Calculated properties

| crystal | case | method | energy of mixing from Sn3S2Se4 and Sn3Te2Se4 as such sheets [meV/atom] |
|---|---|---|---|
| Sn3TeSSe4 | atomically thin sheet | DFT (PBE) | 12.46 |